Calculated properties

rev-vdW-DF2 predicts that Si(CH3)2* dissociation into SiCH3* and CH3* on Ir(111) has a Si-C separation at the saddle point for the dissociating bond of 2.09 Å, a ν$_{imag}$ of the transition state (magnitude, slab frozen) of 110 cm⁻¹, a q$_{Bader}$(ads) at the TS of 1.06 e and a ΔE$_{ZPE}$‡ for the forward reaction of 0.00 eV.

rev-vdW-DF2 predicts that cyclo[CH(SiI$_{3}$)CHCHCHCH]* → Cp(ads) + SiI$_{3}$* on the Si-terminated (10$\bar{1}$2) surface of NbSi$_{2}$ has a Si-C separation at the saddle point for the dissociating bond of 2.29 Å, a ν$_{imag}$ of the transition state (magnitude, slab frozen) of 125 cm⁻¹, a q$_{Bader}$(ads) at the TS of -0.89 e and a ΔE$_{ZPE}$‡ for the forward reaction of -0.05 eV.

rev-vdW-DF2 gives the reaction cyclo[CH(SiH)CHCHCHCH]* → (Cp)* + SiH* on Si-terminated ZrSi2(021) (axes c < a < b) a Si-C separation at the saddle point for the dissociating bond of 2.25 Å, a ν$_{imag}$ of the transition state (magnitude, slab frozen) of 127 cm⁻¹, a q$_{Bader}$(ads) at the TS of -0.50 e and a ΔE$_{ZPE}$‡ for the forward reaction of -0.04 eV.

rev-vdW-DF2 predicts that cyclo[CH(SiI$_{3}$)CHCHCHCH]* → Cp(ads) + SiI$_{3}$* on the Si-terminated (111) surface of CoSi$_{2}$ has a Si-C separation at the saddle point for the dissociating bond of 2.50 Å, a ν$_{imag}$ of the transition state (magnitude, slab frozen) of 160 cm⁻¹, a q$_{Bader}$(ads) at the TS of -0.77 e and a ΔE$_{ZPE}$‡ for the forward reaction of -0.05 eV.